Computed values

Task: estimate the r2SCAN result for Mg2InSbN4 in Pmn21.
Answer: Sb–N nearest-neighbor distance 1.99 Å, Mg–N nearest-neighbor distance 2.08 Å and In–N nearest-neighbor distance 2.16 Å

Task: estimate the r2SCAN+rVV10 result for the (001) facet of ordered InAs0.5P0.5 in P-4m2, No. 115 (a half layer of In termination above P, from the bulk band edges).
Answer: electron affinity χ 4.34 eV

Q: What does r2SCAN give for Si at infinite dilution in Ga2Ti7O6 in C2/m, No. 12 (remark: it replaces Ga; with a chemical potential of -0.45 eV for the replaced atom)?
A: The enthalpy of dissolution of the solute from its elemental form is -0.85 eV.

Task: estimate the RPA+ on HSE06's orbitals result for Pd migration by the interstitial mechanism in SiC (4H, charge 0) (remark: this method missed its lab check).
Answer: diffusion barrier in the (0 0 1) plane 0.88 eV